DFT results

According to PET-OMAD-S (machine-learned potential), W3Mo2Ru [P4/mmm] has a formation energy of 0.1 eV/atom. According to vdW-DF-cx, Ca2SnSe4 [Pbam] has a formation energy of -1.3 eV/atom. According to PET-OMat-S (machine-learned potential), Cs$_2$CaTe$_2$ [Ibam] has a formation energy of -1.3 eV/atom. At the optB88-vdW level, CaMn2O8 [P-3m1] shows a formation energy of -1.9 eV/atom.